Calculated properties

According to TASK, a Ga dangling bond (backed by two As and one O) with Ge in place of the Ga near the interface of Al2O3 on Ga-terminated GaAs(001) (0.7 Å into the GaAs from interface 1, the upper cation-terminated (001) face of GaAs against Al2O3) (remark: one site in one model; shallow levels aren't counted) has a q (E_VBM ≤ E_F ≤ E_CBM, GaAs) of 0.00 e.